According to SevenNet-0 (machine-learned potential), monoclinic ordered Ba2SbAs0.5P0.5Sn in No. 6 (1:1 superlattice) has a θD from elastic constants of 105.1 K.